Computed values

r²SCAN+rVV10 gives NbS2 (space group R-3m, #166) a volume of 19.7 Å³ per atom.
HSE06 hybrid DFT gives Nb2PdO6 (space group C2/c, #15) a computed least direct gap of 2.79 eV and a computed band gap with spin-orbit coupling of 2.61 eV.
r2SCAN meta-GGA gives CuP3O9 (space group P2_12_12_1, #19) a formation energy of -1.91 eV per atom.
r2SCAN meta-GGA predicts that Ir15Fe4Mo (space group P4/mmm, #123) has a magnetic moment of 0.00 μB per atom.